## the gas-phase ion-pair formation e⁻ + TaF5(PH3) → TaF5⁻ + PH3⁺ + e⁻
PBE0-D3(BJ)//ωB97X-D3(BJ) results
remark: not checked against measurements
thermochemical reaction threshold ΔE(0 K): 9.19 eV

## gas-phase dissociative ionization e⁻ + Hguan → (CH3)2CHNHC(N(CH3)2)NC(CH3)2 + H⁺ + 2 e⁻, parent molecule: N,N'-diisopropyl-N'',N''-dimethylguanidine
r2SCAN-D4//ωB97X-D3(BJ) results
thermochemical reaction threshold ΔE(0 K): 17.07 eV

## cleavage of the SeO₂Cl–Cl bond in gas-phase SeO₂Cl₂
B2GP-PLYP-D3(BJ)//ωB97X-D3(BJ) results
remark: not checked against measurements
bond dissociation energy (BDE) at 0 K: 1.94 eV

## amorphous oxide with a metal composition of In:Ga:Zn = 2:3:1, In atom (with a share of the trapped electrons; neighbours O at 2.08, 2.15 and 2.20 Å; nearest metal Ga at 2.75 Å; 1.77 Å from the defect) at an O vacancy (charge 0; the missing O was bonded to 1 In and 3 Ga; nearest metals In at 1.8 Å, Ga at 2.0 Å, Ga at 2.3 Å, Ga at 2.3 Å and Zn at 3.5 Å)
r²SCAN results
remark: a learned potential made the glass
gain ΔNs in sphere-integrated s-state occupation, referenced to the same atom in the defect-free system: 0.20